First-principles data

CSi3O8 (space group #42); DFT (PBE); formation energy -2.13 eV per atom
Ga4P3As (space group Amm2), on the lattice of Ga4P3Sb; DFT (PBEsol); calculated band gap 0.58 eV [expt.: GaP0.75As0.25 (alloy, F-43m): band gap = 2.12 eV (300 K, indirect, single-crystal epitaxial film, optical measurement)]